Calculated properties

At the r2SCAN + spin-orbit coupling + Boltzmann transport with a constant mean free path level, BaCuAs [P63/mmc] (r2SCAN structure) (remark: not checked against measurements; without dispersion, so weakly bound layers or chains may lie too far apart; its Fermi surface is small, so slight doping could change this greatly; it has a gap, or nearly one, in some functional, so may be no metal) shows a transverse ordinary magnetoresistance Δρ/ρ_0 (three-axis mean, B × mean free path = 100 T·nm) of 2.9 %, a transverse ordinary magnetoresistance Δρ/ρ_0 (three-axis mean, B × mean free path = 1000 T·nm) of 200 %, an orbital contribution to the longitudinal magnetoresistance at Bλ = 100 T nm, averaged over x, y and z of 0.099 % and an orbital contribution to the longitudinal magnetoresistance at Bλ = 1000 T nm, averaged over x, y and z of 1.7 %.
At the r2SCAN + spin-orbit coupling + Boltzmann transport with a constant mean free path level, orthorhombic WP2 (structure optimized with r2SCAN, axes chosen so that b > c > a) (remark: not checked against measurements) shows a transverse ordinary magnetoresistance Δρ/ρ_0 (three-axis mean, B × mean free path = 100 T·nm) of 0.56 %, a transverse ordinary magnetoresistance Δρ/ρ_0 (three-axis mean, B × mean free path = 1000 T·nm) of 29 %, an orbital contribution to the longitudinal magnetoresistance at Bλ = 100 T nm, averaged over x, y and z of 0.091 % and an orbital contribution to the longitudinal magnetoresistance at Bλ = 1000 T nm, averaged over x, y and z of 5.0 %.